{"formula": "SnSrS3", "sg": "Pm-3m", "xc": "TM", "density of states N(E) averaged over approximately EF ± 0.2 eV [states/eV per atom]": 0.402}
{"formula": "NiK3O2", "sg": "P4_2/mnm", "xc": "PBEsol", "density of states N(E) averaged over approximately EF ± 0.4 eV [states/eV per atom]": 0.470, "spin polarization around the Fermi energy [%]": -98.35, "largest local magnetic moment (spin contribution) [μ_B]": 0.744}
{"formula": "HgPb3Te4", "sg": "P-43m", "xc": "r2SCAN", "D_calc [g/cm3]": 6.151, "mean distance to the closest neighbouring atom [Å]": 2.982, "a-axis lattice constant [Å]": 7.112, "⟨dNN⟩ (Hg site, 4-fold coordination) [Å]": 2.880}
{"formula": "RuMnLuGe2", "sg": "I-4m2", "xc": "MACE-MPA-0 (machine-learned potential)", "mean atomic volume [Å³/atom]": 16.9}